First-principles data

## In₂Al₅As₄Bi₃ (R3m), under uniaxial strain of -0.8% in the [11̄00] direction
GGA-PBEsol results
volume: 28 Å³/atom

## TiRhNi2 (I4/mmm), at 4.5 GPa
MACE-MPA-0 (machine-learned potential) results
volume: 13 Å³/atom

## Cd₃Mg₄S₆Se (R3m)
r²SCAN results
density: 3.442 g/cm³
mean distance to the nearest neighbour: 2.481 Å
lattice constant a: 4.099 Å
lattice constant c: 70.22 Å
mean distance from the Mg site to its 4 nearest neighbours: 2.490 Å

## TiTaMnNi (F4̄3m), (001) biaxial strain, ε = +1%
r²SCAN results
lowest optical phonon at the zone centre (negative if imaginary): 169.9 cm⁻¹

## Hf₂VCN₂ (Imm2), fixed Hf₂TiCN₂ cell
HISS results
density of states within about 0.2 eV of the Fermi level: 0.152 states/eV per atom

## Al₆Si₅ (R3̄c)
HSE results
lowest optical phonon at the zone centre (negative if imaginary): 76.70 cm⁻¹

## CoGaS (Pmn2₁)
PET-OMat-S (machine-learned potential) results
shear modulus (Hill average): 58.39 GPa
Young's modulus (Hill average): 147.3 GPa
Poisson's ratio (Hill average): 0.261
longitudinal speed of sound in a polycrystal: 5.448 km/s
transverse speed of sound in a polycrystal: 3.097 km/s
elastic Debye temperature: 419.2 K

## AlCu (P6/mmm), +2.4% uniaxial strain along [1-100]
HSE results
remark: doubtful: differences from other cells or methods may come from unequal k-meshes, smearings or other settings; without LO-TO splitting
highest zone-center phonon: 343 cm-1

## CaMg₂CdO₄ (Cmmm)
GGA-PBEsol results
static dielectric constant: 34

## Pb₄CdSe₂Te₃ (R3m)
GFN1-xTB (tight binding) results
lowest optical phonon at the zone centre (negative if imaginary): 41.74 cm⁻¹

## Ba₃Mn₂O₅ (Immm), fixed Ba₃Cu₂O₅ cell
GGA-PBEsol results
lowest optical phonon at the zone centre (negative if imaginary): 72.93 cm⁻¹

## BaSbSi (P6̄m2), fixed BaGeSi cell
sX-LDA results
density of states within about 0.2 eV of the Fermi level: 0.493 states/eV per atom

## Ru₂AgCu₅ (P4/mmm)
HSE results
remark: doubtful: it includes the strain energy of another functional's geometry
formation energy: 0.3 eV/atom

## KTl2TaSe4 (I-42m)
r2SCAN+D3(BJ) results
hole mass (harmonic mean over directions): 0.566 m_e

## Rb₂AuH₅ (I4mm)
r²SCAN results
remark: without LO-TO splitting
highest zone-center phonon: 2077 cm-1

## Ag₂HgGeS₂TeSe (P1)
HSE results
calculated band gap: 0.7 eV

## Mn₃CdN (Pm3̄m)
HSE results
remark: not the ground state
volume: 15 Å³/atom

## BiGaO2S (P4mm)
GGA-PBEsol results
lowest optical phonon at the zone centre (negative if imaginary): 111.5 cm⁻¹
mean electronic relative permittivity: 7.219
long-wavelength refractive index (mean over directions): 2.687
birefringence (extraordinary less ordinary index): -0.316

## Li₂BaSnO₄ (I4̄2m)
GGA-PBEsol results
mean electronic relative permittivity: 3.805
long-wavelength refractive index (mean over directions): 1.951
birefringence (extraordinary less ordinary index): 0.043

## In₃P₂Bi (I4̄m2)
r²SCAN results
remark: without LO-TO splitting
highest zone-center phonon: 298 cm-1

## Ba3SrNb2O9 (P-3m1), -1.5% biaxial strain in the (10-10) plane
SevenNet-0 (machine-learned potential) results
energy relative to the unstrained cell: 3.437 meV/atom
mean in-plane stress, positive in tension: -2.239 GPa

## Ca₂Pd₃In (R3̄m)
r²SCAN results
volume: 20 Å³/atom

## Ga₃BP₄ (Amm2)
DFT-LDA results
remark: doubtful: it includes the strain energy of another functional's geometry
formation energy: -0.2 eV/atom

## dihafnium sulfide (P6₃/mmc), +1.5% equibiaxial strain in (0001), other strain components zero
rev-vdW-DF2 results
density of states within about 0.2 eV of the Fermi level: 0.452 states/eV per atom
energy relative to the unstrained cell: 7.390 meV/atom
mean in-plane stress, positive in tension: 4.161 GPa